First-principles data

Q: What does DFT-r2SCAN give for a Cr2ReO6(100) slab (space group P42/mnm, no. 136) (film thickness 9.0 Å)?
A: The surface energy γ is 1.69 J m-2.